With DFT (r2SCAN), we obtain for Cu [Fm-3m] (in shear on (001) along [110], other stresses relaxed) (remark: past the first instability in r2SCAN) a shear-induced dilatation at 14% shear strain of 1.5 %. With DFT (r2SCAN), we obtain for P-4m2 InAlP2 doped with 1.4×10^21 cm^-3 Te on P sites (6.25% substitution) (ordered-alloy model, periodic arrangement of neutral dopant atoms, cell size and shape as in the undoped r2SCAN bulk) (remark: the same calculation in HSE06 missed its lab check) a spin-orbit correction to the optical effective mass m*_opt in a rigid-band model of the pristine host at equal electron density of 1 %.